Relaxed structures from a DFT study of F on O's site next to a vacancy of Sn in SnO (P4/nmm)

They can include metastable forms, forms that only their symmetry keeps from distorting, and reference structures, such as a clean host or a free molecule. Many lattices were held, and may come from another functional. Learned potentials proposed many of the starting structures, and made any amorphous part.

A supercell with the defect (1 F, 59 O and 59 Sn atoms, charge -1), relaxed in r2SCAN:
119
Lattice="-3.8079 -7.6159 9.8774 7.6159 3.8079 9.8774 -7.6159 11.4238 0" pbc="T T T"
Sn -6.64 8.576 1.15
Sn -2.888 4.741 1.152
Sn -0.969 -0.96 3.788
Sn -0.979 2.838 3.769
Sn -4.77 2.852 3.801
Sn -4.747 6.677 3.794
Sn -0.961 6.663 3.777
Sn -4.751 10.48 3.787
O -2.876 -0.968 4.945
O 0.947 -0.946 4.93
O -4.775 0.937 4.944
O -0.978 0.933 4.934
O 2.852 0.956 4.948
O -2.875 2.841 4.944
O 0.926 2.831 4.908
O -0.97 4.736 4.913
O -4.751 4.768 4.947
O -6.653 6.683 4.932
O -4.744 8.586 4.946
O -0.945 8.575 4.932
O -2.845 10.493 4.944
O -0.96 -2.855 4.951
O -2.85 6.667 4.962
Sn -2.869 -2.866 6.102
Sn -2.876 0.934 6.105
Sn 0.935 0.944 6.091
Sn 0.922 4.733 6.093
Sn -6.655 4.776 6.107
Sn -2.855 4.756 6.104
Sn -6.66 8.578 6.1
Sn -2.84 8.578 6.103
Sn -2.847 12.386 6.085
Sn -4.808 -0.969 8.7
Sn -1.007 -0.944 8.741
Sn 2.907 2.821 8.673
Sn -8.527 2.873 8.73
Sn -4.709 2.875 8.736
Sn -0.941 6.627 8.74
Sn 2.839 6.638 8.711
Sn -8.58 6.698 8.725
Sn -4.754 6.683 8.695
Sn -4.749 10.451 8.716
Sn -0.938 10.462 8.73
Sn -0.917 14.276 8.72
O -2.963 -1.019 9.819
O -4.808 0.911 9.804
O 2.843 0.963 9.846
O 4.772 2.843 9.824
O 2.792 4.668 9.836
O -4.787 4.845 9.838
O -2.865 6.7 9.802
O 2.874 8.586 9.834
O -2.87 -4.754 9.869
O -4.839 -2.922 9.871
O -0.977 -2.83 9.913
O -6.678 -0.965 9.909
O 1.013 -1.004 9.86
O -8.538 0.969 9.878
F 0.962 2.79 9.888
O -10.452 2.861 9.879
O -6.642 2.887 9.894
O 6.661 4.748 9.899
O -8.563 4.781 9.866
O 4.694 6.596 9.879
O -6.692 6.708 9.857
O 1.041 6.699 9.928
O -4.746 8.555 9.885
O -0.914 8.569 9.891
O -2.85 10.463 9.883
O 0.977 10.493 9.863
O -0.941 12.377 9.879
O -0.971 0.71 10.033
O -3.04 2.862 10.008
O -0.916 4.941 10.002
Sn -2.843 -6.653 11.03
Sn 0.954 -2.866 11.032
Sn -2.906 -2.839 11.018
Sn 0.871 0.829 11.03
Sn 4.745 0.939 11.014
Sn -6.623 0.963 11.023
Sn -2.844 1.001 11.002
Sn -2.795 4.712 10.996
Sn 4.713 4.72 11.016
Sn -6.63 4.794 11.012
Sn 0.892 4.825 11.043
Sn -2.846 8.526 11.016
Sn 0.986 8.592 11.03
Sn -4.748 6.666 13.646
Sn -0.968 -4.767 13.651
Sn -0.977 -0.977 13.664
Sn 2.849 -0.968 13.667
Sn -0.96 2.849 13.66
Sn 2.833 2.838 13.663
Sn -4.749 2.868 13.651
Sn -0.932 6.672 13.662
Sn -0.947 10.481 13.661
O -0.978 -2.88 14.826
O -2.877 -0.974 14.831
O 0.936 -0.987 14.816
O -0.967 0.928 14.806
O 2.834 0.925 14.822
O 0.934 2.837 14.831
O -2.848 2.865 14.824
O -4.745 4.78 14.82
O -0.942 4.763 14.807
O -6.668 6.663 14.796
O -2.831 6.676 14.806
O 0.958 6.674 14.849
O -4.756 8.562 14.832
O -0.939 8.584 14.81
O -2.855 10.467 14.81
Sn 0.943 -2.876 15.964
Sn -2.862 0.946 15.973
Sn 0.933 0.929 15.974
Sn -2.841 4.769 15.966
Sn 0.948 4.753 15.988
Sn -2.842 8.57 15.968
Sn 2.826 -0.981 18.606
Sn -0.927 2.872 18.592
